{"compound": "β-Si3N4(0001) surface terminated with 6.0 NH2 and 6.0 NH per nm²", "system": "band of the scissor of NH2 bonded to Si (6 modes per cell) at the reacting site before the step N-MoF5* + N2H4 → N-MoF4(NHNH2)* + HF (earlier: MoF6 binds at N-H and loses F as HF; one surface proton had also moved), 1.5 nm² cell", "method": "r²SCAN+rVV10", "remark": "not checked against measurements", "integrated IR absorption intensity per cell, polarised along the surface normal [km/mol]": 150}
{"compound": "B–Pt pair (neutral atoms, isolated)", "system": "lowest electronic state found, classical scattering by the repulsive part of the potential, by centre-of-mass energy", "method": "scalar-relativistic CCSD(T)", "remark": "not checked against measurements", "cross section for momentum transfer at an energy of 100 eV [Å²]": 2.52, "cross section for momentum transfer at an energy of 300 eV [Å²]": 1.53, "cross section for momentum transfer at an energy of 1000 eV [Å²]": 0.742, "cross section for momentum transfer at an energy of 3000 eV [Å²]": 0.339}
{"compound": "gas-phase reaction Ga(NMe2)3 + H2S → Ga(NMe2)2(SH) + HNMe2", "method": "transition-state theory on CCSD(T)//PBE0-D3(BJ)", "remark": "not checked against measurements; the reactants first form a complex; the barrier from the reactants' complex may be much higher", "log10 of the rate per molecule in s⁻¹ at a co-reactant partial pressure of 100 Pa and 200 °C": 2.1, "log10 of the rate per molecule in s⁻¹ at a co-reactant partial pressure of 100 Pa and 300 °C": 2.2, "log10 of the rate per molecule in s⁻¹ at a co-reactant partial pressure of 100 Pa and 400 °C": 2.2}
{"compound": "a single Ru adatom on Cu(111) with Mo in a quarter of its top layer", "method": "PBEsol", "remark": "the adatom is metastable, as it's lower once it enters or rearranges the surface; the added element's arrangement is assumed", "shortest distance to an Mo atom at the most stable adsorption site [Å]": 2.11, "vertical adatom height in the most favourable adsorption site, referenced to the clean surface's outermost atom [Å]": 1.69, "Bader charge at the lowest-energy site [e]": -0.13, "absolute Hirshfeld spin moment of the adatom at its most stable site [Bohr magnetons]": 0.02}
{"compound": "reaction Ni(CH2CHCH2)2(g) + 3 AlH(CH3)2(g) → NiAl3(s) + 6 C2H2(g) + 19/2 H2(g)", "method": "rev-vdW-DF2", "remark": "this method missed its lab check, putting depositions too far uphill", "E_elec(products) − E_elec(reactants) [eV]": 12.67, "Gibbs reaction energy at 200 °C, all gases at 1 bar each [eV]": 4.58, "Gibbs reaction energy at 300 °C, all gases at 1 bar each [eV]": 3.24, "Gibbs reaction energy at 400 °C, all gases at 1 bar each [eV]": 1.88}
{"compound": "gaseous F", "system": "name: fluorine atom", "method": "ωB97M-V//ωB97X-D3(BJ)", "remark": "not checked against measurements", "adiabatic ionisation potential (AIP) [eV]": 17.43}
{"compound": "free-standing Janus WSSe ML (2H) containing Re at one W site", "method": "rev-vdW-DF2", "stable charge state at midgap Fermi level [e]": 1}
{"compound": "zincblende indium(III) phosphide", "space_group": "F-43m", "system": "silicon at an interstitial site, charge +2", "method": "r2SCAN", "direction-independent on-site spring constant k of silicon [eV/Å²]": 6.8}
{"compound": "P_Ti in TiSi2(111) (C54 phase, Si-terminated, site depth 1.0 Å)", "system": "axes a < b < c, P relaxes off the site", "method": "RPBE on rescaled rev-vdW-DF2 geometries", "remark": "the same calculation in rev-vdW-DF2 missed its lab check on pure metals; the clean surface is partly reconstructed; metastable, as the impurity lies lower away from the site", "reaction energy of P-for-Ti substitution by PH3 gas, with 3/2 H2(g) and solid Ti as by-products [eV]": 2.10, "energy of the impurity at this site relative to the same kind of site 4.7 Å deep (negative means more stable here) [eV]": -1.92}
{"compound": "MeNH2 adsorbed on Si(100)-(2×1), with one Cl on each dimer atom", "system": "coverage 0.85 per nm², intact", "method": "CCSD(T)-corrected RPA+rSE//r²SCAN+rVV10", "remark": "not checked against measurements", "adsorption energy E_ads (negative = exothermic) [eV]": -0.39}
{"compound": "ordered In0.125Al0.875N", "space_group": "Cm", "system": "iridium on the aluminum site, an ordered alloy, on the 4b site with 4 N neighbours at a mean 1.90 Å", "method": "r²SCAN with HSE06 band edges", "remark": "spin-orbit coupling matters here, and is left out; less sure for a partly filled d or f shell; the host's gap may be too narrow", "(+/2+) thermodynamic transition level above the valence band edge [eV]": 1.41, "(+/2+) thermodynamic transition level below the conduction band edge [eV]": 3.12, "(0/+) thermodynamic transition level above the valence band edge [eV]": 2.22, "donor ionization energy (0/+) [eV]": 2.31, "acceptor ionization energy (-/0) [eV]": 3.18, "(-/0) thermodynamic transition level below the conduction band edge [eV]": 1.35}
{"compound": "Cl-transfer step from adsorbed MoOCl to the Mo(321) surface, MoOCl* → MoO* + Cl*", "method": "RPBE//rev-vdW-DF2", "remark": "this method puts whole depositions too far uphill", "reaction energy at infinite separation of the adsorbed species [eV]": -0.53}
{"compound": "amorphous MoO3 with 4.1 OH per nm² (a model of molybdenum's native oxide)", "system": "reaction MoO2Br2 → MoO2Br* + Br*, 1.46 nm² cell", "method": "rev-vdW-DF2//r²SCAN+rVV10", "remark": "r2SCAN+rVV10 missed its lab check on barriers; from a constrained structure, not a true saddle; one patch of a glass that a learned potential made", "surface reaction barrier starting from the adsorbed state [eV]": 0.47, "ΔETS (vs. separated reactants) [eV]": -0.33}
{"compound": "gaseous SiOBr2", "system": "name: dibromooxosilicon", "method": "PBE0-D3(BJ)//ωB97X-D3(BJ)", "remark": "not checked against measurements", "EA (vertical) [eV]": 0.70, "EA_ad [eV]": 2.08, "first VDE of the corresponding monoanion [eV]": 3.24}
{"compound": "pristine AlN (10-10) facet", "system": "surface Al atom (bonded to 3 N, and to O of the adsorbate; 0.1 Å above the adsorbate-free surface's top heavy atom) beside reacted EtOH (split into C2H5O (on Al) and H (on N)), coverage 1.08 per nm²", "method": "r²SCAN ΔSCF on r²SCAN+rVV10 geometries", "remark": "its lab check passed, but had no case like this; other products may be lower", "XPS chemical shift of Al 2p3/2 from the substrate component [eV]": 0.37, "initial-state component of the Al 2p3/2 binding energy shift with respect to the substrate line [eV]": 0.03, "core-hole screening contribution to the Al 2p3/2 BE shift relative to the substrate signal [eV]": 0.34}
{"compound": "Fe2O3(01-12) (α phase, bare surface)", "system": "reaction Fe* + SiCl4(g) → [1 Si in Fe's place, with 1 Cl adsorbed]* + FeCl3(g) at a top Fe atom (originally bonded to 5 O), 1.35 nm² cell", "method": "ωB97M-V//r²SCAN+rVV10", "remark": "not checked against measurements; a state may be metastable", "ΔE_conv [eV]": -1.00}
{"compound": "amorphous InGaZnO4 (cooled at 270 K/ps)", "system": "O atom (bonded to 2 In and 1 Ga at 1.84 to 2.19 Å), defect-free, quenched sample 3", "method": "HSE06 on r²SCAN geometries", "remark": "such values missed their lab check; a learned potential made the glass", "NQCC C_Q for ¹⁷O [MHz]": 4.35}
{"compound": "H/Ge(110) (H-capped everywhere but the reacting site)", "system": "band of the symmetric P-H stretch of PH2 bonded to Ge (one mode per cell) at the reacting site after the step PH3(g) → PH2* + H* (at two bonded surface atoms (bare Ge and bare Ge)), 1.4 nm² cell", "method": "r²SCAN+rVV10", "remark": "the product may have lower forms", "average bond length for the stretching mode [Å]": 1.421, "Cartesian interatomic force constant along the bond [eV/Å²]": 19.7}
{"compound": "amorphous In-Ga-Zn oxide (In:Ga:Zn = 1:1:2)", "system": "Ga atom (neighbours O at 1.78, 1.83, 1.86 and 1.90 Å; nearest metal Ga at 2.78 Å; 2.56 Å from the defect) at interstitial H (charge 0; as H on metal; nearest metals Zn at 1.7 Å, Zn at 2.0 Å, Ga at 2.6 Å, Ga at 3.3 Å and In at 3.3 Å)", "method": "r2SCAN", "remark": "a learned potential made the glass; the structure isn't a minimum in HSE06; this method's Ga and In couplings were 30 to 70% too small in two measured radicals; the isotropic part lacks core polarization; this form is never the stable one in HSE06", "⁶⁹Ga Fermi-contact hyperfine constant [MHz]": -42.3, "smallest-magnitude principal component of the ⁶⁹Ga HFC tensor [MHz]": -41.3, "⁶⁹Ga hyperfine principal value (intermediate in magnitude) [MHz]": -41.7, "principal ⁶⁹Ga HFCC (largest in magnitude) [MHz]": -43.9}
{"compound": "w-GaN:Y with Y at 8.33% of cation sites", "system": "(0001) film at -2% biaxial strain, one quasi-random Ga44Y4N48 cell, uniform polarization reversal through the layered hexagonal structure", "method": "r2SCAN", "Psp (half the switching charge along c) [μC/cm²]": 135.4}
{"compound": "Be-doped InAs (F-43m, 5.6×10²⁰ cm⁻³, 3.12% of In sites substituted)", "system": "periodic array of neutral dopants, at the undoped r2SCAN+rVV10 lattice, no spin-orbit coupling", "method": "LAK on r²SCAN geometries", "remark": "not checked against measurements", "εv − εF for the undoped host with a jellium background at matched hole concentration [eV]": 0.175}
{"compound": "interstitial carbon close to the interface of SiO2 with the (11-20) face of 4H-SiC", "system": "0.9 Å into the amorphous SiO2 from interface 1, bonded to 1 C + 2 Si at charge +2, bonded to 1 C + 2 Si at charge -2, Fermi level at the VBM of 4H-SiC, against graphite", "method": "r2SCAN", "remark": "one site in one model; includes a wider rearrangement of the stack; not checked against measurements", "formation energy for a defect charge of 0 [eV]": 4.17}
{"compound": "Co/Si-terminated CoSi(100) with one Si atom 0.6 Å below the surface replaced by Cu", "method": "rev-vdW-DF2", "remark": "this method missed its lab check on pure metals; the clean slab may be magnetic", "ΔE_sub (Cu from Cu(s), Si to Si(s)) [eV]": 1.58}
{"compound": "rutile stannic oxide", "system": "iron on the tin site, charge +1, spin 3/2, about D2h symmetry, nucleus: Sn with 6 O at 2.04 to 2.12 Å, 3.17 Å from the atom with the most spin, mean of 2 alike", "method": "HSE06", "remark": "the ground state is unsure; the isotropic part lacks core polarization", "isotropic ¹¹⁹Sn hyperfine coupling constant A_iso [MHz]": -84.1, "axial component b of the tin-119 hyperfine tensor (A∥ = A_iso + 2b) [MHz]": -3.90}
{"compound": "clean Ru(0001) surface", "system": "reaction HfCp(NMe2)3 → Hf(C5H5)(NMe2)2* + NMe2* (HfCp(NMe2)3 = (cyclopentadienyl)tris(dimethylamido)hafnium) at a full inhibitor layer of methanesulfonic acid (bound by MeSO3H → CH3SO3* + ½ H2; 5.7 per nm²), 1.57 nm² cell, gas at 10 Pa", "method": "transition-state theory on optB88-vdW//r²SCAN+rVV10", "remark": "not checked against measurements; a structure isn't fully relaxed; an inhibitor lifts off the surface, over an unknown barrier; from a constrained structure, not a true saddle; includes a rearrangement of the surface; its electronic state is in doubt; the final products' energy is unknown; the inhibitors move aside, over an unknown barrier; with estimated vibrations", "lg(r_net / s⁻¹) per site, competing pathways excluded, T = 150 °C": -45.2, "lg(r_net / s⁻¹) per site, competing pathways excluded, T = 250 °C": -37.9, "lg(r_net / s⁻¹) per site, competing pathways excluded, T = 350 °C": -32.9}
{"compound": "amorphous Y2Si2O7 network", "system": "reaction Si-O + H2O → Si-OH + H-O of one molecule with one Si-O bond, at one 1.66 Å bond picked as typical, with the attacked Si bonded to 4 O, and the leaving O to 1 Si and 2 Y at angles of 99° and 126° to the bond", "method": "r²SCAN+rVV10", "remark": "this method missed its lab check on reaction energies; a learned potential made the glass; other bonds change too; the search is unsure in glasses with a metal", "change in Gibbs free energy on reaction at 1 bar per gaseous species and 25 °C [eV]": 1.21, "change in Gibbs free energy on reaction at 1 bar per gaseous species and 400 °C [eV]": 1.86, "change in Gibbs free energy on reaction at 1 bar per gaseous species and 900 °C [eV]": 2.69}
{"compound": "a-In2O3 containing one V_O", "system": "180-atom sample no. 5", "method": "HSE06 + transition-state theory with r²SCAN prefactors", "remark": "a learned potential made the glass; not checked against measurements", "activation energy for defect diffusion (charge +2, 100–400 °C) [eV]": 1.14, "log10 of the diffusion prefactor in cm²/s (charge +2, 100 to 400 °C)": -1.7}
{"compound": "the gas-phase dissociative electron attachment e⁻ + ZnCl → Zn + Cl⁻", "method": "ωB97M-V//ωB97X-D3(BJ)", "remark": "not checked against measurements", "thermochemical threshold Eth(0 K) [eV]": -1.47}
{"compound": "amorphous multicomponent oxide with In, Ga and Zn cations in a mole ratio of 3:1:2", "system": "In atom (bonded to 7 O at 2.14 to 2.43 Å), defect-free, quenched sample 6", "method": "r²SCAN with semicore states", "remark": "such values missed their lab check, which had only other elements; a learned potential made the glass", "QCC C_Q for In-115 [MHz]": -138}
{"compound": "clean W(110) surface", "system": "reaction HfCp2Me2 → Hf(C5H5)2Me* + Me* (HfCp2Me2 = bis(cyclopentadienyl)dimethylhafnium) at a full inhibitor layer of 3-hexyne (bound by hexyne → C6H9* + ½ H2; 3.4 per nm²), less one molecule per cell,, 1.48 nm² cell, gas at 10 Pa", "method": "transition-state theory on optB88-vdW//r²SCAN+rVV10", "remark": "not checked against measurements; from a constrained structure, not a true saddle; other bonds change too; the product can fall back, so it assumes a further step that takes 1 s; with estimated vibrations", "lg(r_net / s⁻¹) per site, competing pathways excluded, T = 150 °C": -29.3, "lg(r_net / s⁻¹) per site, competing pathways excluded, T = 250 °C": -24.5, "lg(r_net / s⁻¹) per site, competing pathways excluded, T = 350 °C": -22.3}
{"compound": "iPrOH adsorbed on bare CoSi2(111), ending in a Si-Co-Si trilayer", "system": "coverage 0.91 per nm², intact", "method": "r²SCAN+rVV10", "adsorbate charge state from Bader charge analysis (net charge, electron gain negative) [e]": -0.06, "ΔWF on adsorption [eV]": -1.31}
{"compound": "CuAl(100) surface", "space_group": "C2/m", "system": "outer planes as cut: Al/Cu/AlCu/Cu at depths of 0.0/0.1/1.2/2.3 Å, axes: 12.1 × 4.1 × 6.9 Å", "method": "rev-vdW-DF2", "remark": "not checked against measurements", "surface formation energy [J/m²]": 1.4}